Computed values

Compound & Space group & Method & E$_f$ [eV atom⁻¹] \\
\hline
SrAs2O6 & P-31m & r2SCAN meta-GGA & -1.93 \\